When α-Zr2N2S is calculated with r²SCAN, the K/μ is 1.98, the longitudinal sound velocity is 7.15 km/s, the transverse sound velocity is 3.92 km/s, the mean sound speed is 4.37 km/s, the Debye temperature TD is 533 K and the lower limit of lattice thermal conductivity is 1.4 W/(m·K).

We ran r2SCAN+rVV10 shifted to the HSE06 gap on CuK2Rb3As2 (space group No. 166) and found that its n(E ⊥ c) at 589 nm is 2.69 and its index of refraction along c at a wavelength of 589 nm is 3.24.

When Rh3MnMg2 (space group No. 65) is calculated with r²SCAN, the volume per atom is 14.4 Å^3/atom.

We ran r²SCAN on InAg3Sr2 (space group No. 8) and found that its ωp is 3.29 eV, its RMS Fermi velocity is 4.16 ×10⁵ m/s, its electrical resistivity times electron MFP is 21.1 ×10⁻¹⁶ Ω m², its lowest plasma frequency ωp is 2.61 eV, its maximum plasma energy ħω_p is 4.18 eV and its resistivity × MFP along the best axis is 15.0 ×10⁻¹⁶ Ω m².

When Tl3AsSeS3 (space group No. 173) is calculated with r2SCAN+rVV10, the EFG tensor eigenvalue Vzz for Se is 43.6 ×10²¹ V/m², the EFG asymmetry parameter η at the Se site is 0.00, the EFG tensor eigenvalue Vzz for S is 19.4 ×10²¹ V/m², the EFG asymmetry parameter η at the S site is 0.14, the magnitude of e²qQ/h at the S site is 32.5 MHz and the max. NQR freq. (S) is 16.3 MHz.

When MgLaGeSi (space group No. 141) is calculated with r²SCAN, the σ_abs/V for a small spherical nanoparticle in water at λ = 400–700 nm is 13 μm²/μm³ and the σ_abs/V for a small spherical nanoparticle in water at λ = 700–1350 nm is 5.9 μm²/μm³.

When SnW3P6O24 (space group No. 1) is calculated with r2SCAN+U, the E_hull is 5 meV atom⁻¹ and the volumetric mass density is 4.35 g/cm³.

We ran r2SCAN+rVV10 shifted to the HSE06 gap on PrNa2KCl6 (space group No. 146) and found that its refractive index in the long-wavelength limit is 1.64, its ion-clamped dielectric constant is 2.67, its refractive index n (λ = 589 nm) is 1.66, its Δn(λ → ∞) is 0.007, its Δn at 589 nm is 0.008 and its V-number is 42.